Computed values

1. CsBa20O20 (Cmmm): r²SCAN+rVV10 heat of formation -2.72 eV/atom
2. Cs1 Ga1 Sb4 Se12 Si2 (Cc): HSE06 computed min. direct gap 2.49 eV, bandgap calculated with spin–orbit coupling (SOC) 2.40 eV